Simulation summary

alpha-aluminum(III) oxide, V_{Al}-N_{O} pair, defect charge -3, C1 point symmetry by RPBE at r²SCAN's lattice => average distance between the defect N atom and 3 neighboring Al atoms 1.845 Å